Calculated properties

In-Ga-Zn oxide (amorphous, 1:1:2 metal atomic ratio), O atom (bonded to 3 In and 1 Zn at 1.97 to 2.31 Å), defect-free, quenched sample 5 | r2SCAN with semicore states (remark: such values missed their lab check; a learned potential made the glass) | ¹⁷O quadrupolar coupling constant C_Q -2.16 MHz
4H-carborundum, Si-site Mo (MoSi), on the quasi-cubic site of Si, net spin 0 μB at charge +2 and 1 μB at charge +1 | HSE06 hybrid DFT | (2+/+) CTL above the VBM 0.55 eV | (2+/+) CTL below the CBM 2.59 eV
CH₂CNCH₂ adsorbed on Al-terminated theta-CuAl₂(001) | optB88-vdW//rev-vdW-DF2 (remark: the same calculation in rev-vdW-DF2 missed its lab check; the surface itself rearranges) | energy of formation from CH₄(g), NH₃(g) and H₂(g) 2.52 eV
Co(0001) (clean surface), C atom (in C2H5S; bonded to 3 H and C) of reacted EtSH (split into C2H5S (on Co) and H (on Co)), coverage 1.19 per nm² | PBEsol ΔSCF on r2SCAN+rVV10 geometries (remark: not checked against measurements; other products may be lower; the hole is probably overscreened in this small cell) | core-level C 1s binding-energy shift (relative to C bonded to 3 H and C in gaseous EtSH, after adding the adsorbate-free surface's work function) -1.05 eV